1. bcc W(110) / one sheet of 2H-TaS2 / bcc W(110) junction, stacking order bottom→top, 11:8:11 surface-cell matching, strains up to 2%, each layer's close-packed direction rotated by 11°, then 11°, relative to the one beneath, sheet aligned by its zigzag rows: r²SCAN + Landauer transport (remark: this method missed its lab check on sharp joins of pure metals; an idealized interface) specific resistance 8.53 fΩ m², mean electron reflection probability 87.5 %, Landauer conductance per area 0.1027 ×10¹⁵ S/m²
2. Σ53 (6-41)[11-2] symmetric tilt grain boundary in CsCl-type IrAl: LAK + Landauer transport (remark: the same calculation in r2SCAN missed its lab check on pure metals' clean boundaries; may not be converged) specific resistance 9.92 fΩ m², mean electron reflection probability 73.7 %, Landauer conductance per area 0.07431 ×10¹⁵ S/m²
3. the asymmetric 27.8° grain boundary (2 -8 7)/(-10 4 1) (Σ13) in fcc Rh: r²SCAN + Landauer transport (remark: this method missed its lab check) specific resistance 0.373 fΩ m², mean electron reflection probability (incident from the (2 -8 7) grain) 45.8 %, mean electron reflection probability (incident from the (-10 4 1) grain) 47.1 %, Landauer conductance per area 1.246 ×10¹⁵ S/m²
4. N-terminated rock-salt TiN(111) / MnP-type NiSi(010) junction, stacking from bottom to top, 15:4 coincidence cell, strain ≤ 3%, close-packed rows rotated by 6° from one crystal to the next: PBEsol + Landauer transport (remark: the same calculation in r2SCAN missed its lab check on sharp joins of pure metals; an idealized interface) specific resistance 2.60 fΩ m², mean electron reflection probability (incident from the lower TiN) 80.1 %, mean electron reflection probability (incident from the upper NiSi) 55.6 %, Landauer conductance per area 0.2604 ×10¹⁵ S/m²
5. asymmetric 73° grain boundary (4 -1 -3)/(-2 1 15) in D023 Al3Zr: r²SCAN + Landauer transport (remark: this method missed its lab check on pure metals' clean boundaries) specific resistance 2.88 fΩ m², mean electron reflection probability (incident from the (4 -1 -3) grain) 57.9 %, mean electron reflection probability (incident from the (-2 1 15) grain) 46.7 %, Landauer conductance per area 0.1817 ×10¹⁵ S/m²
6. Σ21 (111) twist grain boundary in fcc Ir: PBEsol+SOC + Landauer transport (remark: the same calculation in r2SCAN missed its lab check; may not be converged) specific resistance 0.465 fΩ m², mean electron reflection probability 45.8 %, Landauer conductance per area 0.9840 ×10¹⁵ S/m²
7. the N-terminated rock-salt TaN(111) / CsCl-type NiAl(110) junction, listed from the bottom up, matched at 11:8 surface cells, strained by up to 1.8%, each crystal's close-packed rows turned from the last one's by 8°: LAK + Landauer transport (remark: the same calculation in r2SCAN missed its lab check on sharp joins of pure metals; an idealized interface) specific resistance 4.45 fΩ m², mean electron reflection probability (incident from the lower TaN) 88.5 %, mean electron reflection probability (incident from the upper NiAl) 81.4 %, Landauer conductance per area 0.1910 ×10¹⁵ S/m²
8. contact between (111)-oriented fcc Al and (110)-oriented CsCl-type NiAl, stacking from bottom to top, 10:6 coincidence cell, strain ≤ 0.7%, close-packed rows rotated by 19° from one crystal to the next: PBEsol + Landauer transport (remark: the same calculation in r2SCAN missed its lab check on sharp joins of pure metals; an idealized interface) specific resistance 0.546 fΩ m², mean electron reflection probability (incident from the lower Al) 50.1 %, mean electron reflection probability (incident from the upper NiAl) 29.9 %, Landauer conductance per area 0.7323 ×10¹⁵ S/m²